Calculated properties

amorphous InGaZnO4 (cooled at 270 K/ps), O atom (bonded to 1 In, 1 Ga and 1 Zn; 2.84 Å from the defect) at an O vacancy holding one H (charge -1; as H on metal; the missing O was bonded to 1 In, 1 Ga and 2 Zn; nearest metals Ga at 1.9 Å, Zn at 2.4 Å, Zn at 2.5 Å, In at 2.9 Å and Ga at 3.4 Å) / r2SCAN meta-GGA (remark: such values missed their lab check; a learned potential made the glass; it may ionize in a larger cell; metals trap two of the electrons, and in HSE06 such forms are almost never as stable as charge +1) / quadrupole coupling C_Q of ¹⁷O: 5.05 MHz / field-gradient asymmetry η: 0.55